At the r²SCAN level, As on N's site at the threading screw (c-type) dislocation in AlN (P63mc) (Burgers vector [0001], line along [0001], lowest core structure found, one defect per 10.0 Å of line) shows a nearest-neighbor distance of As in bulk, q = 0 of 2.23 Å, a Löwdin charge of As in the bulk, charge state 0 of -0.50 e and a relaxation volume in the bulk, charge state 0 of 17.6 Å³.